First-principles data

## ordered ZrS₀.₅Te₁.₅ (P-3m1, #164), with the lattice vectors of Mo₂STe₃
rev-vdW-DF2 results
remark: doubtful
density of states within about 0.4 eV of the Fermi level: 0.891 states/eV per atom

## CSi₅ (P-6m2, #187), +1% (0001) biaxial strain
revTPSS results
density of states within about 0.4 eV of the Fermi level: 0.124 states/eV per atom

## platinum bismuth telluride Pt₈Bi₂Te (P4/mmm, #123)
LDA (VWN) results
density of states within about 0.4 eV of the Fermi level: 0.434 states/eV per atom

## Sn6SiC5 (Cm)
DFT (LDA) results
density of states within about 0.4 eV of the Fermi level: 0.258 states/eV per atom